Simulation summary

non-crystalline Ga-Zn oxide of metal composition Ga:Zn = 5:1, Ga atom (neighbours O at 1.81, 1.83, 1.85 and 1.86 Å; nearest metal Zn at 2.83 Å; 2.97 Å from the defect) at interstitial H (charge 0; as H on metal; nearest metals Zn at 1.9 Å, Ga at 2.2 Å, Ga at 2.8 Å, Ga at 2.9 Å and Ga at 3.0 Å) by HSE06 on r2SCAN geometries (remark: a learned potential made the glass; this form is never the stable one in HSE06) → site-projected s spin magnetisation (PAW sphere) -0.001 electrons, p-projected spin density integrated over the atomic PAW sphere -0.001 electrons, n$_{d}$↑ − n$_{d}$↓ in the atom's PAW sphere 0.000 electrons
a-InGaZnO$_{4}$ (low density, 5.24 g/cc), O atom (neighbours Ga at 1.88 Å (which has 4 O), Zn at 1.92 Å (4 O), Ga at 1.94 Å (4 O), Ga at 2.34 Å (5 O); 2.44 Å from the defect) at an O vacancy holding two H (charge +1; as two H on metals; the missing O was bonded to 2 In and 2 Zn; nearest metals In at 2.0 Å, In at 2.2 Å, Zn at 2.2 Å, Zn at 2.3 Å and Ga at 3.4 Å) by r2SCAN (remark: a learned potential made the glass; this form is never the stable one in HSE06) → site-projected s spin magnetisation (PAW sphere) 0.003 electrons, p-projected spin density integrated over the atomic PAW sphere 0.081 electrons